DFT results

r2SCAN+rVV10 shifted to the HSE06 gap run on monoclinic Rb2 Se4 Te1 (space group C2/m, No. 12) finished: n(589 nm) nearly ⊥ bc = 3.27, n (E ∥ b, λ = 589 nm) = 3.49, index of refraction at 589 nm for light polarized 9° from the c-axis = 3.73
r2SCAN+rVV10 run on monoclinic Ba1 Sb3 (space group C2/m, No. 12) finished: mean atomic volume = 35 Å³/atom
r2SCAN+U run on tetragonal Fe1 O8 Sn1 Sr4 (space group P4/mmm, No. 123) finished: number of electrons in occupied 2p states per O atom = 5.2, centroid of the occupied O 2p PDOS (EF = 0) = -2.57 eV
r2SCAN run on trigonal Mg1 Sc2 Zn3 (space group P-3m1, No. 164) finished: real part of the dielectric function at 633 nm = 0.90, imaginary permittivity ε″ at 633 nm = 15